Computed values

| Formula | Case | Functional | Remark | Result |
|---|---|---|---|---|
| pristine Mo(110) | reaction Ru(EtCp)2 → Ru(EtCp)* + EtCp* (Ru(EtCp)2 = bis(ethylcyclopentadienyl)ruthenium) at a full inhibitor layer of ethanol (bound by EtOH → C2H5O* + ½ H2; 5.9 per nm²), less one molecule per cell,, slab cell with a surface area of 1.54 nm² | optB88-vdW//r2SCAN+rVV10 | not checked against measurements; a product has no bond to the surface, and might desorb; the reference layer relaxed to a lower form | reaction energy before product desorption, relative to the separated reactants 0.44 eV |
| the reaction Ru(C6H6)(chd)* → Ru(cyclo[CCHCHCHCHCH])(chd)* + H* on Ru(10-15) | chd: 1,3-cyclohexadiene | rev-vdW-DF2 | this method puts whole depositions too far uphill | ΔE_rxn (species adsorbed separately) -1.94 eV |
| dried a-SiO2 substrate with strained Si exposed at the surface and free OH at 1.4 groups/nm² | reaction RuO4 → RuO3* + O* (opening one of the surface's Si-O bonds), slab cell with a surface area of 1.45 nm² | optB88-vdW//r2SCAN+rVV10 | not checked against measurements; one patch of a glass that a learned potential made; the slab has a lower form | E(adsorbed products) − E(separated reactants), with the surface annealed -0.45 eV |
| *Cu(C2H5) → *Cu(C2H4) + *H over Cu(111) | - | RPBE//rev-vdW-DF2 | this method puts whole depositions too far uphill | ΔE_rxn (species adsorbed separately) -0.05 eV |